When NaCaC3 in I213 is calculated with r2SCAN, the formation energy is 0.03 eV per atom.
When CuZn2GaTe4 in Pmn21 is calculated with r2SCAN, the formation energy is -0.44 eV per atom.
We ran r2SCAN+rVV10 on CsPt4Cd2In5 in P4/nmm and found that its formation energy is -0.45 eV per atom.
We ran HSEsol on Ba6Bi6ICl29 in C2 and found that its formation energy is -1.71 eV per atom.
In experiments on Mg3P2 (Ia-3), the formation enthalpy is -464.6 kJ/mol (298 K, relative to white phosphorus). When cubic Mg₃P₂ is calculated with r2SCAN, the formation energy is -0.82 eV per atom.
When Hf₂NO₅Ta in P2₁/c is calculated with r2SCAN, the formation energy is -3.23 eV per atom.
We ran r2SCAN+rVV10 on Sr3SnI2 in Immm and found that its formation energy is -1.35 eV per atom.
When MoSn₃ in P4₂/mnm is calculated with PBEsol, the formation energy is 0.02 eV per atom.
We ran r2SCAN on NaWO3 in Pnma and found that its formation energy is -2.29 eV per atom.
We ran r2SCAN on Ag₂Li₄Mg₂Na₃SrTe₈ in C2/m and found that its formation energy is -1.03 eV per atom.
When YSbO3 in R-3 is calculated with r2SCAN+rVV10, the formation energy is -2.60 eV per atom.
We ran r2SCAN on Fe₃NiZr₂ in Pmma and found that its formation energy is -0.21 eV per atom.
We ran r2SCAN on Ca₃O₆Te in R3̄ and found that its formation energy is -2.64 eV per atom.
When NbO₁₆Sc₂Si₄Ta in P4̄m2 is calculated with r2SCAN, the formation energy is -3.18 eV per atom.
We ran HSE06 on GeLi₂S₄Zn in Pmn2₁ and found that its formation energy is -1.01 eV per atom.
When CsLiO in P2₁/c is calculated with r2SCAN+rVV10, the formation energy is -1.58 eV per atom.
We ran r2SCAN+rVV10 on BiLu in P6₃/mmc and found that its formation energy is -0.91 eV per atom.
We ran r2SCAN on NbSn₆Zr₁₁ in P3̄1m and found that its formation energy is -0.49 eV per atom.
We ran r2SCAN+rVV10 on Al₂Ga₅InN₈ in I4̄m2 and found that its formation energy is -0.83 eV per atom.
When YBiO4 in P4/nbm is calculated with HSE06+D3, the formation energy is -2.12 eV per atom.
We ran r2SCAN+rVV10 on K10Cu9Hf10Se30 in Amm2 (no spin) and found that its formation energy is -1.30 eV per atom.
We ran r2SCAN on AlGa in P4/nmm and found that its formation energy is 0.09 eV per atom.
When B₂Ga₂Na₂O₇ in P3̄1c is calculated with r2SCAN, the formation energy is -2.29 eV per atom.
When Li12Ca6PbSi5S24 in P222 is calculated with r2SCAN+rVV10, the formation energy is -1.47 eV per atom.